[r2SCAN] Zr2Rh3Si (R-3m): formation energy from the elements = -0.94 eV/atom
[r2SCAN] intermetallic Ni2PtCu (Cmmm, no. 65): formation energy from the elements = -0.06 eV/atom
[r2SCAN+rVV10] RbK4I5 (rubidium potassium iodide) (I4/mmm, no. 139): formation energy from the elements = -1.69 eV/atom
[r2SCAN] intermetallic Sc6Ru5Zn (Immm, no. 71): formation energy from the elements = -0.59 eV/atom
[r2SCAN] intermetallic NiAgAl2 (P4/mmm, no. 123): formation energy from the elements = -0.35 eV/atom
[r2SCAN] intermetallic Sr6PdAg5 (Cmmm, no. 65): formation energy from the elements = -0.28 eV/atom
[r2SCAN] intermetallic Sr3In3Al2 (C2/m, no. 12): formation energy from the elements = -0.38 eV/atom
[r2SCAN+rVV10] C12H11N5O2S (P-1): formation energy from the elements = -0.05 eV/atom
[r2SCAN] intermetallic YNi2Al3 (Cmcm, no. 63): formation energy from the elements = -0.64 eV/atom
[r2SCAN+rVV10] Zr6RuBr15 (Im-3m): formation energy from the elements = -1.51 eV/atom
[r2SCAN] NaRaTiNbO6 (F-43m, no. 216): formation energy from the elements = -2.97 eV/atom
[r2SCAN+U] FeAuO4 (iron gold oxide) (I41md, no. 109): formation energy from the elements = -0.68 eV/atom
[r2SCAN+rVV10] CsTiSe2S (P-1, no. 2): formation energy from the elements = -1.38 eV/atom
[r2SCAN+rVV10] LiCe2Br8 (lithium cerium bromide) (C2/m, no. 12): formation energy from the elements = -1.88 eV/atom
[r2SCAN+rVV10] C12H13NO2 (P21, no. 4): formation energy from the elements = -0.14 eV/atom
[r2SCAN] Ag6HgF8 (silver mercury fluoride) (R-3, no. 148): formation energy from the elements = -1.20 eV/atom
[r2SCAN] Ti2PdPtCu2In2 (P-4m2, no. 115): formation energy from the elements = -0.47 eV/atom
[r2SCAN] intermetallic MgCu4Au (F-43m, no. 216): formation energy from the elements = -0.14 eV/atom
[r2SCAN+rVV10] CsPbScI6 (cesium lead scandium iodide) (P312, no. 149): formation energy from the elements = -1.24 eV/atom
[r2SCAN] Rb3PbF6 (P21/c): formation energy from the elements = -2.68 eV/atom
[r2SCAN] intermetallic MgAu2Al (Fm-3m, no. 225): formation energy from the elements = -0.48 eV/atom
[r2SCAN] Hf3Fe4Al (P4/mmm): formation energy from the elements = -0.14 eV/atom
[r2SCAN] intermetallic La2Cu2Ga3 (C2/m, no. 12): formation energy from the elements = -0.46 eV/atom
[r2SCAN] Cu2In2O5 (copper indium oxide) (P2/c, no. 13): formation energy from the elements = -1.35 eV/atom
[r2SCAN] intermetallic ScRhZn2 (I4/mmm, no. 139): formation energy from the elements = -0.61 eV/atom
[r2SCAN] intermetallic MnPt6Al (P4/mmm, no. 123): formation energy from the elements = -0.61 eV/atom
[r2SCAN] Au5Sn2Ge2 (gold tin germanide) (C2/m, no. 12): formation energy from the elements = 0.03 eV/atom
[r2SCAN+rVV10] C15H11ClLiN3O4 (P-1, no. 2): formation energy from the elements = -0.10 eV/atom
[r2SCAN+U] LuCu3Fe4O12 (lutetium copper iron oxide) (Im-3, no. 204): formation energy from the elements = -1.54 eV/atom
[r2SCAN+rVV10] ZnN2F2 (P-3m1): formation energy from the elements = -1.51 eV/atom
[r2SCAN+U] Ag2Ni3F8 (silver nickel fluoride) (C2/m, no. 12): formation energy from the elements = -1.92 eV/atom
[r2SCAN] intermetallic BaZn5 (Pnma, no. 62): formation energy from the elements = -0.26 eV/atom